SevenNet-l3i5 (machine-learned potential) run on Ge5SiN8 [Pm], neutral hydrogen in an interstitial position (H_{i}), 28-atom host supercell, chemical potentials taken from the elemental phases finished: formation enthalpy = 0.73 eV